DFT results

Q: What does HSE06 give for B on Si's site next to O on C's site in 4H-SiC [P63mc] (4H polytype, charge 0, spin 1/2, on the hexagonal site of C and the quasi-cubic site of Si, about Cs symmetry, nucleus: Si with 4 C at 1.88 to 1.92 Å, 2.63 Å from the atom with the most spin) (remark: the isotropic part lacks core polarization)?
A: The eigenvalue of A(²⁹Si) closest to zero is -7.30 MHz, the ²⁹Si principal hyperfine coupling constant (intermediate in magnitude) is -8.20 MHz and the ²⁹Si HF tensor principal value Aii (largest in magnitude) is -15.2 MHz.

Q: What does HSE06 give for a N-site vacancy in sinoite (disilicon dinitride oxide) (charge +2, spin 1/2, about C1 symmetry, nucleus: Si with 1 O at 1.59 Å and 2 N at 1.69 to 1.70 Å, with the most spin) (remark: this charge is never the stable one; the isotropic part lacks core polarization)?
A: The eigenvalue of A(²⁹Si) closest to zero is -212 MHz, the ²⁹Si principal hyperfine coupling constant (intermediate in magnitude) is -213 MHz and the ²⁹Si HF tensor principal value Aii (largest in magnitude) is -299 MHz.

Task: estimate the HSE06 result for substitutional Sn complexed with a H interstitial in Si (elemental silicon) (charge 0, spin 1/2, about C3v symmetry, nucleus: Si with 3 Si at 2.34 to 2.35 Å and 1 Sn at 2.55 Å, 2.55 Å from the atom with the most spin, mean of 3 alike) (remark: this charge is never the stable one; sensitive to the k-mesh; the isotropic part lacks core polarization).
Answer: eigenvalue of A(²⁹Si) closest to zero 0.03 MHz, ²⁹Si principal hyperfine coupling constant (intermediate in magnitude) -1.02 MHz and ²⁹Si HF tensor principal value Aii (largest in magnitude) -12.1 MHz

Q: What does HSE06 give for a Si substitutional on Hf in monoclinic hafnium(IV) oxide (charge +1, spin 1/2, about C1 symmetry, nucleus: Si with 5 O at 1.71 to 1.88 Å, part of the defect, 2.76 Å from the atom with the most spin) (remark: the isotropic part lacks core polarization)?
A: The eigenvalue of A(²⁹Si) closest to zero is 14.9 MHz, the ²⁹Si principal hyperfine coupling constant (intermediate in magnitude) is 16.2 MHz and the ²⁹Si HF tensor principal value Aii (largest in magnitude) is 16.6 MHz.

Task: estimate the HSE06 result for a Fe substitutional on Si in quartz (silicon(IV) oxide) [No. 154] (charge 0, spin 2, about C2 symmetry, nucleus: Si with 4 O at 1.60 to 1.62 Å, 3.2 Å from the atom with the most spin, mean of 2 alike) (remark: the isotropic part lacks core polarization).
Answer: eigenvalue of A(²⁹Si) closest to zero -7.46 MHz, ²⁹Si principal hyperfine coupling constant (intermediate in magnitude) -7.58 MHz and ²⁹Si HF tensor principal value Aii (largest in magnitude) -10.5 MHz

Q: What does HSE06 give for As on Si's site in beta-Si3N4 [P63/m] (charge -2, spin 1/2, about C1 symmetry, nucleus: Si with 4 N at 1.70 to 1.76 Å, 2.91 Å from the atom with the most spin) (remark: this charge is never the stable one; the isotropic part lacks core polarization)?
A: The eigenvalue of A(²⁹Si) closest to zero is -16.5 MHz, the ²⁹Si principal hyperfine coupling constant (intermediate in magnitude) is -17.2 MHz and the ²⁹Si HF tensor principal value Aii (largest in magnitude) is -20.4 MHz.

Q: What does HSE06 give for a C substitutional on Si complexed with a H interstitial in zinc-blende Si₀.₅Ge₀.₅ [No. 216] (an ordered alloy, charge 0, spin 1/2, about C3v symmetry, nucleus: Si with 4 Ge at 2.39 to 2.40 Å, 5.81 Å from the atom with the most spin, mean of 3 alike) (remark: the isotropic part lacks core polarization)?
A: The eigenvalue of A(²⁹Si) closest to zero is -24.3 MHz, the ²⁹Si principal hyperfine coupling constant (intermediate in magnitude) is -24.9 MHz and the ²⁹Si HF tensor principal value Aii (largest in magnitude) is -32.9 MHz.